compound	system	theory	remark	result
V_O–S complex near the a-HfO2/a-SiO2 interface	1.2 Å deep in a-HfO2, measured from interface 1	HSE06	one site in one model; a nearby site is lower; a lower state of another sort isn't counted; a lower structure may be missing; the passivant doesn't stay bonded at the defect; includes a wider rearrangement of the stack; an unsure charge correction; not checked against measurements	binding energy E_b referenced to an isolated S atom, positive for a bound state, for the Fermi level at the valence band maximum of amorphous HfO2 10.27 eV
Si dangling bond with three C neighbors and an added S atom near the polar 4H-SiC/SiO2 interface	interface 1 (SiO2 on the silicon face, (0001), of 4H-SiC), 0.8 Å into the 4H-SiC	HISS	one site in one model; the site was built around H, so may be tight; a lower structure may be missing; the passivant also bonds to other atoms; its depth differs with its charge; not checked against measurements	energy released on binding a free S atom, with the defect in charge state +1 both before and after 1.59 eV; E_b(S) (free-atom reference, E_F = E_V of 4H-SiC, positive if bound) 1.59 eV
a regular Si-Si bond with added S near the interface of Si4O5N2 on Si(001)	0.1 Å into the amorphous Si4O5N2 from interface 2	HSE06	one site in one model; a lower state of another sort isn't counted; the passivant doesn't stay bonded at the defect; includes a wider rearrangement of the stack; not checked against measurements	energy released on binding a free S atom, with the defect in charge state 0 both before and after 3.51 eV; dissociation energy to release a free S atom with the Fermi level at the VBM of Si (positive if bound) 3.51 eV; dissociation energy to release a free S atom with the Fermi level at midgap of Si (positive if bound) 3.51 eV; binding energy E_b with respect to a free S atom (E_F at the Si CBM, E_b > 0 if bound) 3.51 eV